Computed values

MoCl3 on the (111) surface of molybdenum by r2SCAN+rVV10//rev-vdW-DF2 (remark: the same calculation in rev-vdW-DF2 missed its lab check; some starts fell apart, so it may be short-lived) => energy of adsorption (negative = exothermic) -7.29 eV, ΔE_f (vs. Mo(s), HCl(g), H2(g)) -6.60 eV
periclase (MgO), cerium-for-magnesium substitution (Ce_Mg), charge +2 by r2SCAN + T-matrix (remark: not checked against measurements; the defect's scattering is probably a little low; a weak resonance can come from the cell's size) => resonant frequency of phonon–defect scattering 4.0 THz
third intermediate in the aqueous cleavage of the Si-N bond of Si(NH2)F2-NH2 (a cluster model of silicon nitride) by HF with H3O⁺, 3 further explicit waters, etchant at 1 mol/L, its parts already together, associative path; at this point: adduct by B3LYP-D4/C-PCM => Si(central)–N(leaving) bond length 1.878 Å
clean (0001) face of α-phase Al2O3, band of the C-H stretch of CH3 bonded to Si (one mode per cell) at the reacting site after the step SiMe3(NMe2) → SiMe3* + NMe2*, 1.4 nm² cell by PBEsol (remark: not checked against measurements; the product may have lower forms) => surface-normal component of the infrared intensity per cell 0.0 km/mol
OH⁻-mediated Si–N bond breaking in the SiF3-NHSiH3 cluster model of silicon nitride in water, 3 further explicit waters, etchant at 1 mol/L, associative path by ωB97M-V/SMD//B3LYP-D4 (remark: this method missed its lab check; ωB97M-V's Si-N barriers are far below those from measured etch rates) => gas-phase electronic contribution to ΔG‡ at 25 °C 100.4 kJ/mol, continuum solvation contribution to the Gibbs energy of activation at 25 °C -21.5 kJ/mol, ZPE part of the Gibbs barrier (25 °C) -14.8 kJ/mol, thermal contribution to the activation enthalpy (excluding zero-point energy) at 25 °C -1.3 kJ/mol, entropic component of the activation free energy (−TΔS, 25 °C) 1.6 kJ/mol
gaseous PCl2(SMe)⁻, doublet, anion of: dichloro(methanethiolato)phosphine by ωB97X-D3(BJ) => q_Hirshfeld(P) 0.01 e, Hirshfeld q_min(Cl) -0.43 e, Hirshfeld charge of the most positive chlorine atom -0.41 e, Hirshfeld charge on the methanethiolato ligand -0.17 e, Hirshfeld spin population ρ_spin(P) 0.73, Hirshfeld spin population per Cl atom 0.05
diamond-cubic Ge [Fd-3m], interstitial Ge, in its lowest form at each charge by DD-r2SCAN => diagonal component of the isotropic elastic dipole tensor, P_11 = P_22 = P_33 (charge state +2, E_F at VBM, positive for lattice expansion) 11.5 eV
NiAl [Pm-3m], pair of carbon atoms substituting for nickel in off-center positions, CsCl type structure, 108-site supercell, 3.43 Å apart, on lattice sites 2.86 Å apart, sharing no host neighbours, each C beside 1 Ni and 4 Al by RPBE on rescaled r2SCAN geometries (remark: not checked against measurements; the lone C has another site of nearly the same energy; may include binding to the vacancy beside C) => pair binding energy (positive when binding is favorable) 0.329 eV
InGaZnO4 (amorphous, low density, 5.53 g/cm³), O atom (neighbours Ga at 1.82 Å (which has 4 O), Zn at 1.94 Å (4 O), In at 2.13 Å (4 O); 2.93 Å from the defect) at an O vacancy holding one H (charge -1; as H on metal; the missing O was bonded to 1 In and 2 Ga; nearest metals Ga at 1.6 Å, In at 2.1 Å, Ga at 2.5 Å, Zn at 3.4 Å and In at 3.5 Å) by r2SCAN (remark: such values missed their lab check; a learned potential made the glass; metals trap two of the electrons, and in HSE06 such forms are almost never as stable as charge +1; includes a lasting rearrangement of the glass) => ¹⁷O quadrupolar coupling constant C_Q 5.87 MHz, EFG tensor asymmetry 0.39
polar orthorhombic (Pca21) Hf0.5Zr0.5O2 with Sb on 18.8% of the cation sites and compensating vacancies on 4.69% of the O sites, stress-free, one quasi-random Hf13Zr13Sb6O61 cell, uniform polarization reversal through the tetragonal structure by r2SCAN+rVV10 (remark: not checked against measurements; the tetragonal structure is distorted; the reversed state isn't stable) => barrier to reach the tetragonal phase 47.6 meV per formula unit
CO on an amorphous SiO2 surface with an Si-CH3 density of 4.1 nm⁻², coverage 0.69 per nm², intact by r2SCAN+rVV10 (remark: one small patch, and a learned potential made the glass) => shortest nonbonded distance from C of the adsorbed species to O of the substrate surface 3.12 Å, maximum change in C–O bond length upon adsorption 0.000 Å
P42/nmc tetragonal Hf0.5Zr0.5O2 containing 6.25% silicon on the metal sites, clamped to the polar phase's (001) plane at -1% biaxial strain, in its own lowest orientation, one quasi-random Hf15Zr15Si2O64 cell by PBEsol (remark: the same calculation in r2SCAN+rVV10 missed its lab check; the monoclinic phase is strongly distorted; the tetragonal cell is distorted, and is tetragonal only on average) => ΔE relative to the m-phase film 7.5 meV per formula unit
mono-F-terminated Si(100)-(2×1) (one F bonded to each dimer atom), etch step (*Si)GeF3 + F(g) → *Si• + GeF4(g) (F• breaking the last Ge-Si back bond, from the Ge side; once the site has reacted with 2 F2; Ge in place of the reacting Si atom), 1.18 nm² cell by RPBE//r2SCAN+rVV10 (remark: not checked against measurements; its electronic state is in doubt) => reaction energy from the separated reactants to the adsorbed products, before desorption -3.42 eV, energy of the desorbed gaseous product relative to its adsorbed state -0.31 eV
CH3C(C)O* → CH3CC* + O* on Ru/Si-terminated RuSi(110) with the CsCl structure by rev-vdW-DF2 (remark: the barrier may be far too high, as the path may not begin at the reactant's lowest pose) => C-O bond length in the transition state (breaking bond) 1.97 Å, abs(ν_imag) at the TS, rigid slab 315 cm⁻¹, net Bader charge of the adsorbate at the transition state -2.03 e, zero-point energy correction to the forward activation energy -0.06 eV
TaN [P-6m2], unsupported 0.72-nm-thick nanosheet with (0001) faces, made, 5 atomic layers, both faces Ta-terminated, with 6.7 Cl atoms/nm² adsorbed in an ordered layer on the top face, 300 K, current along [11-20] by PBEsol + non-self-consistent spin-orbit coupling on rescaled r2SCAN geometries (remark: not checked against measurements; a slightly lower magnetic state may exist; the adsorbed atoms are so close that they probably repel and overlap; for the clean film: functionals differ widely on its moments) => ballistic conductance relative to the clean film along the same crystal direction 0.530
initially bare In2O3(111) slab in the bixbyite structure with 10.1 O/nm² removed and 2 F added in place of each, removal of one surface atom as InF3(g), 1.78 nm² cell by RPBE//r2SCAN+rVV10 (remark: not checked against measurements; a rebuilt layer, which a real surface needn't reach; an upper bound) => E_removal (easiest site found, any ligands from the surface) 0.56 eV